Calculated properties

[transition-state theory on r2SCAN+rVV10 (no better than guessing on published processes)] pristine TiN(100) against an amorphous HfO2 surface carrying 6.7 OH groups per nm², initial uptake of tetrakis(dimethylamido)hafnium after the inhibitor butanethiol (100 Pa; a full layer wherever it stays), precursor at 10 Pa (remark: this method missed its lab check on sticking probabilities; first steps on ideal surfaces, not a film's selectivity; one patch of a glass that a learned potential made; the limits are for a further step that takes 1 s or no time; this approach missed its lab check on selectivity; uptake on HfO2 may be too low; uptake on TiN(100) is rough): lower end of the estimated range of log10 of the TiN(100) versus HfO2 uptake-rate ratio at 150 °C = -69.9, lower end of the estimated range of log10 of the TiN(100) versus HfO2 uptake-rate ratio at 250 °C = -58.7, upper limit of log10 of the uptake rate on TiN(100) over that on HfO2 at 150 °C = -65.5, upper limit of log10 of the uptake rate on TiN(100) over that on HfO2 at 250 °C = -53.0